DFT results

When a Sb atom occupying a Ge lattice site (SbGe) in orthorhombic BaNiGe [Pnma] (1 in 8) is calculated with DFT (r2SCAN), the energy of substitution is -0.62 eV.

When Sc substituting for Zr in HfZrCu2Sn4 [P4mm] (1 in 4) is calculated with SOGGA, the energy of substitution is -0.08 eV.

When a P atom occupying a N lattice site (PN) (5-fold site) in orthorhombic CsLi2H6N3 [Cmcm] (1 in 12) is calculated with hybrid DFT (HSE06) (remark: doubtful: it includes the strain energy of another functional's geometry), the energy of substitution is 0.70 eV.

When a Zr atom occupying a Mo lattice site (ZrMo) (site 1 of 2) in trigonal molybdenum mononitride [P31c] (1 in 16) is calculated with MS0 (remark: doubtful: it includes the strain energy of another functional's geometry), the energy of substitution is -1.98 eV.

We ran DFT (PBEsol) on Ru substituting for Hf (4-fold site) in Hf3Si2 [P4/mbm] (1 in 24) and found that its energy of substitution is 0.44 eV.

When an Au atom occupying a Pt lattice site (AuPt) (next to 12 Pt) in cubic Pt7Pd [Fm-3m] (1 in 28) is calculated with DFT-LDA (remark: doubtful: it includes the strain energy of another functional's geometry), the energy of substitution is 0.48 eV.

We ran hybrid DFT (HSE06) on a Fe atom occupying a Sn lattice site (FeSn) (next to 6 Te) in trigonal ZrSnS2Te2 [P3m1] (1 in 8) (remark: doubtful: it includes the strain energy of another functional's geometry) and found that its energy of substitution is -0.29 eV.

We ran hybrid DFT (HSE06) on Ga substituting for Sn (site 4 of 6) in Pd6NiAu2Sn6 [P3m1] (1 in 18) (remark: doubtful) and found that its energy of substitution is -0.37 eV.

When a B atom occupying a Si lattice site (BSi) in orthorhombic barium orthosilicate [Pnma] (1 in 4) is calculated with SevenNet-0 (machine-learned potential), the energy of substitution is 3.43 eV.

We ran r²SCAN+D3(BJ)-ATM on a Ba atom occupying a Sr lattice site (BaSr) in tetragonal SrTaNO2 [I4cm] (1 in 8) and found that its energy of substitution is 0.38 eV.

We ran DFT (r2SCAN) on a F atom occupying an O lattice site (FO) (next to 2 Zr) in trigonal Ba3Zr2TaO9 [P-3m1] (1 in 18) and found that its energy of substitution is 0.99 eV.

When a La atom occupying a Ba lattice site (LaBa) in tetragonal Ba2SrAu [P4/mmm] (1 in 16) is calculated with DFT (PBEsol), the energy of substitution is 0.24 eV.

We ran r²SCAN+D3(BJ)-ATM on a Sn atom occupying a Ga lattice site (SnGa) in monoclinic MgGaAlO4 [C2/m] (1 in 6) (remark: doubtful: it includes the strain energy of another functional's geometry) and found that its energy of substitution is 3.90 eV.

We ran mBEEF on a Ge atom occupying a P lattice site (GeP) in triclinic MgP2H10O10 [P-1] (1 in 4) (remark: doubtful: it includes the strain energy of another functional's geometry) and found that its energy of substitution is 4.05 eV.

We ran DFT (r2SCAN) on a Cu atom occupying a Pd lattice site (CuPd) in cubic Ti3Pd [Pm-3n] (1 in 8) and found that its energy of substitution is 1.17 eV.

When Bi substituting for Sn (site 1 of 2) in CaRu4Sn6 [I-42m] (1 in 18) is calculated with DFT (r2SCAN), the energy of substitution is 0.25 eV.

When a Bi atom occupying a Te lattice site (BiTe) in monoclinic tellurium dioxide [C2/c] (1 in 8) is calculated with r²SCAN+rVV10, the energy of substitution is 0.72 eV.

When Pb substituting for Hf in 1T-HfSe2 [P-3m1] (1 in 9) is calculated with rVV10 (remark: doubtful), the energy of substitution is 3.95 eV.

When an As atom occupying a Sn lattice site (AsSn) in trigonal BaGaSnH [P3m1] (1 in 9) is calculated with vdW-DF2 (remark: doubtful: it includes the strain energy of another functional's geometry), the energy of substitution is -0.40 eV.

When a Ti atom occupying a Mo lattice site (TiMo) (site 1 of 2) in tetragonal NbMo5Ir2 [P-4m2] (1 in 20) is calculated with r²SCAN+rVV10 (remark: doubtful: it includes the strain energy of another functional's geometry), the energy of substitution is -1.19 eV.

When a Te atom occupying a S lattice site (TeS) in α-yttrium fluorosulfide (1 in 8) is calculated with DFT (r2SCAN), the energy of substitution is 2.43 eV.

When Ni substituting for Ta in D022 TaAl3 [I4/mmm] (1 in 9) is calculated with hybrid DFT (HSE06), the energy of substitution is 1.18 eV.

We ran hybrid DFT (HSE06) on a Si atom occupying a Ga lattice site (SiGa) in tetragonal In2GaP2As [I-4m2] (1 in 5) and found that its energy of substitution is 1.75 eV.

When a Fe atom occupying a Ru lattice site (FeRu) in cubic BaRu4Sb12 [Im-3] (1 in 8) is calculated with optPBE-vdW (remark: doubtful: it includes the strain energy of another functional's geometry), the energy of substitution is 0.56 eV.